| Formula | Case | Theory | Remark | Result |
|---|---|---|---|---|
| amorphous oxide of In and Ga in the atomic ratio 1:1 | O atom (bonded to 1 In and 2 Ga; 2.78 Å from the defect) at an O vacancy holding two H (charge 0; as two H on metals; the missing O was bonded to 2 In and 1 Ga; nearest metals Ga at 1.9 Å, In at 2.1 Å, In at 2.2 Å, Ga at 3.6 Å and In at 3.7 Å) | LAK on r2SCAN geometries | such values missed their lab check; a learned potential made the glass | ¹⁷O QCC (C_Q) 4.74 MHz |
| amorphous In-Ga-Zn oxide (In:Ga:Zn = 10:1:1) | O atom (bonded to 2 In and 1 Ga; 3.81 Å from the defect) at an O vacancy holding one H (charge +1; as H on metal; the missing O was bonded to 3 In; nearest metals In at 1.9 Å, In at 2.2 Å, In at 2.8 Å, In at 3.3 Å and In at 3.6 Å) | HSE06 on r2SCAN geometries | such values missed their lab check; a learned potential made the glass | ¹⁷O QCC (C_Q) 5.13 MHz |
| amorphous In-Ga-Zn-O (In:Ga:Zn = 1:1:4) | O atom (bonded to 1 Ga and 3 Zn; 3.77 Å from the defect) at interstitial H (charge -1; as H on metal; nearest metals Zn at 1.7 Å, Zn at 1.8 Å, Zn at 2.2 Å, Zn at 2.7 Å and Zn at 2.9 Å) | DFT-r2SCAN | such values missed their lab check; a learned potential made the glass; usually not the lowest form at this charge | ¹⁷O QCC (C_Q) -2.73 MHz; asymmetry η$_Q$ of the quadrupole coupling tensor 0.64 |
| amorphous InGaZnO4 of low density (5.24 g/cm³) | O atom (bonded to 1 In and 2 Zn; to 1 In, 1 Ga and 1 Zn without the defect; 2.51 Å from the defect) at an O vacancy (charge +2; the missing O was bonded to 1 In and 3 Zn; nearest metals In at 2.2 Å, Zn at 2.3 Å, Zn at 2.4 Å, Zn at 2.5 Å and Ga at 3.6 Å) | LAK on r2SCAN geometries | such values missed their lab check; a learned potential made the glass; includes a lasting rearrangement of the glass | ¹⁷O QCC (C_Q) 6.05 MHz |
| amorphous oxide of In and Zn in the atomic ratio 1:3 | O atom (bonded to 1 In and 4 Zn at 1.95 to 2.27 Å), no defects, quench #4 | LAK on r2SCAN geometries | such values missed their lab check; a learned potential made the glass | ¹⁷O QCC (C_Q) 1.18 MHz |
| amorphous In-Ga-Zn-O (In:Ga:Zn = 1:3:2) | O atom (bonded to 1 Ga and 2 Zn; to 2 Ga and 2 Zn without the defect; 2.68 Å from the defect) at interstitial H (charge -1; as H on metal; nearest metals Zn at 1.8 Å, In at 1.8 Å, Ga at 2.6 Å, Zn at 2.9 Å and Zn at 3.0 Å) | HSE06 on r2SCAN geometries | such values missed their lab check; a learned potential made the glass; usually not the lowest form at this charge | ¹⁷O QCC (C_Q) 4.04 MHz |
| amorphous oxide of In and Ga in the atomic ratio 1:2 | O atom (bonded to 3 Ga; 2.56 Å from the defect) at interstitial H (charge +1; as a hydroxyl; nearest metals Ga at 2.5 Å, Ga at 2.5 Å, Ga at 2.7 Å, Ga at 3.3 Å and Ga at 3.5 Å) | LAK on r2SCAN geometries | such values missed their lab check; a learned potential made the glass | ¹⁷O QCC (C_Q) 4.29 MHz |
| amorphous In-Ga-Zn oxide (In:Ga:Zn = 2:1:1) | O atom (bonded to 2 Ga and 1 Zn; 3.89 Å from the defect) at interstitial H (charge +1; as a hydroxyl; nearest metals Zn at 2.3 Å, Ga at 2.4 Å, Zn at 2.9 Å, Zn at 3.0 Å and In at 3.0 Å) | HSE06 on r2SCAN geometries | such values missed their lab check; a learned potential made the glass; the structure isn't a minimum in HSE06 | ¹⁷O QCC (C_Q) 5.05 MHz |